DFT results

IrNi3Cu2 [P-3m1] by r²SCAN (remark: doubtful) → maximum atom-resolved spin moment 0.708 μ_B